DFT results

r2SCAN predicts that ordered TiGe$_{0.5}$Si$_{0.5}$O$_4$ (space group C2) has a lattice constant a of 7.835 Å, a lattice constant b of 7.930 Å and a lattice constant c of 7.799 Å.

PBEsol gives Y$_2$Sc$_2$Si$_3$ (space group P-6m2) a lattice constant a of 4.714 Å and a lattice constant c of 8.941 Å.

PBEsol gives O at the N position (next to 3 Nb and 3 Ta) in ordered Ta$_{0.25}$Nb$_{0.75}$N (space group P-6m2) (1/16 substitution) a lattice constant a of 2.952 Å, a lattice constant c of 11.08 Å, a mean distance from the doped site to its 6 nearest neighbours of 2.230 Å and a change in volume per atom of 0.291 %.

PBE predicts that ZnSe (space group I-4m2) (at a (001) biaxial strain of -1%) has a lattice constant a of 4.012 Å and a lattice constant c of 5.808 Å.

PBEsol gives Bi substituting for Te (site 1 of 3) in PtSeTe (space group Cm) (1 in 9) a lattice constant a of 12.12 Å, a lattice constant b of 3.907 Å, a lattice constant c of 8.525 Å, a mean distance from the doped site to its 3 nearest neighbours of 2.751 Å and a change in volume per atom of 1.027 %.

PBE gives S at the N position in rock-salt HfN (space group Fm-3m) (1/16 substitution) a lattice constant a of 4.581 Å, a mean distance from the doped site to its 6 nearest neighbours of 2.461 Å and a change in volume per atom of 3.112 %.

PBEsol gives Sn at the Bi position in Zn$_2$BiNbN$_4$ (space group Pm) (ε$_{biaxial}$ = -0.75%, strain plane (010) in the ordered-cell basis, doping level 1/4) a lattice constant a of 5.290 Å, a lattice constant b of 3.164 Å, a lattice constant c of 6.142 Å, a mean distance from the doped site to its 5 nearest neighbours of 2.198 Å and a change in volume per atom of -1.000 %.

PBEsol predicts that As substituting for Ge (site 2 of 5) in Sn3Si2Ge5 (space group R3m) (20% As) has a lattice constant a of 4.244 Å, a lattice constant c of 49.82 Å, a mean distance from the doped site to its 4 nearest neighbours of 2.500 Å and a change in volume per atom of 1.140 %.

PBE predicts that Ru at the Ni position in Co$_3$NiSi$_8$ (space group Pm-3m) (1/4 substitution) has a lattice constant a of 5.388 Å, a mean distance from the doped site to its 8 nearest neighbours of 2.429 Å and a change in volume per atom of 1.039 %.

PBE gives Bi substituting for Te (site 1 of 4) in Pt3Se2Te4 (space group Cm) (12.5% Bi) a lattice constant a of 12.70 Å, a lattice constant b of 4.011 Å, a lattice constant c of 8.834 Å, a mean distance from the doped site to its 3 nearest neighbours of 2.796 Å and a change in volume per atom of 0.758 %.

PBE gives Na at the Mg position in Rb$_2$Mg$_2$SbBi (space group P4mm) (1/8 substitution) a lattice constant a of 4.998 Å, a lattice constant c of 8.735 Å, a mean distance from the doped site to its 4 nearest neighbours of 3.113 Å and a change in volume per atom of 1.299 %.

PBE gives InGaS$_3$ (space group R3c) a lattice constant a of 6.444 Å, a lattice constant c of 17.30 Å, a density of 4.496 g/cm³, a mean distance to the nearest neighbour of 2.455 Å and a mean distance from Ga to its 6 nearest neighbours of 2.527 Å.

PBE gives Hf at the Sc position in ScInAl$_2$O$_6$ (space group R3) (1/4 substitution) a lattice constant a of 5.180 Å, a lattice constant c of 13.41 Å, a mean distance from the doped site to its 6 nearest neighbours of 2.126 Å and a change in volume per atom of 0.866 %.

r2SCAN predicts that C at the N position in Al$_2$NP (space group R-3m) (x_C = 25%) has a lattice constant a of 3.135 Å, a lattice constant c of 16.61 Å, a mean distance from the doped site to its 6 nearest neighbours of 2.099 Å and a change in volume per atom of -0.026 %.

PBE+D3(BJ) gives an arsenic dopant on a selenium site (As_Se) (next to 2 Pt and 1 V) in VPtSe2Te2 (space group Pm) (1 in every 8 substituted) a lattice constant a of 5.772 Å, a lattice constant b of 3.731 Å, a lattice constant c of 6.112 Å, a mean distance from the doped site to its 3 nearest neighbours of 2.565 Å and a change in volume per atom of -0.056 %.

r2SCAN predicts that CuNbO3 (space group R-3c) has a lattice constant a of 5.184 Å, a lattice constant c of 14.22 Å, a density of 6.156 g/cm³, a mean distance to the nearest neighbour of 1.983 Å and a mean distance from Cu to its 3 nearest neighbours of 1.978 Å.